Simulation summary

amorphous tantalum aluminum oxide (Al/(Ta+Al) = 0.17) by r²SCAN+rVV10 (remark: a learned potential made the glass) => electronic dielectric constant 3.99, static dielectric constant 17.4
a-Si-Y-Al-O-N (cation ratio Si:Y:Al = 58:37:5, N/(N+O) = 0.44) by r²SCAN+rVV10 (remark: a learned potential made the glass) => electronic dielectric constant 3.77, static dielectric constant 13.0
amorphous Si53Mg39B8 oxynitride with 15% N by r²SCAN+rVV10 (remark: a learned potential made the glass) => electronic dielectric constant 2.68, static dielectric constant 7.05
amorphous Nb50Ta50 oxide by r²SCAN+rVV10 (remark: a learned potential made the glass) => electronic dielectric constant 4.47, static dielectric constant 24.4
a-Ge–Se–S (32 at.% Ge, 43 at.% Se and 25 at.% S) by r²SCAN+rVV10 (remark: a learned potential made the glass) => electronic dielectric constant 5.43, static dielectric constant 7.56
amorphous La69Zr31 oxide by r²SCAN+rVV10 (remark: a learned potential made the glass) => electronic dielectric constant 4.31, static dielectric constant 25.3
amorphous Si64B29Al7 oxynitride with 64% N by r²SCAN+rVV10 (remark: a learned potential made the glass) => electronic dielectric constant 3.33, static dielectric constant 6.53
amorphous Al55Ca26Si19 oxide by r²SCAN+rVV10 (remark: a learned potential made the glass) => electronic dielectric constant 2.72, static dielectric constant 9.15